LDA on r2SCAN+rVV10 geometries gives an unsupported 6-cation-layer ZrO2 (-111) slab cleaved from the monoclinic P21/c phase (adsorbate-free, 1 Ca substituted for Zr and 1 O removed per 44 Å² cell, Ca one cation layer below the outermost) (remark: not checked against measurements; includes a move of the O vacancy to the surface) a Ca incorporation energy per Ca (rock-salt CaO in, monoclinic ZrO2 out) of 0.357 eV per Ca and a change in the vacuum level difference across the slab relative to the undoped slab (surface closer to the dopants minus surface farther away) of -0.63 eV.